Calculated properties

Crystal  Space group  System  Method  N(E) within ~0.4 eV of EF [states/eV per atom]
B2 AlCo  Pm-3m  point defect Ge_Al, 1 in every 16 substituted  PBEsol  0.569
Sr2PdAg intermetallic  P4/mmm  point defect K_Sr, 1 in every 16 substituted  r²SCAN+SOC  0.428
La3YPt8 intermetallic  Cm  -  HSE06  0.357
hafnium sulfide (Hf2S)  P-3m1  -  r²SCAN+D3(BJ)  0.277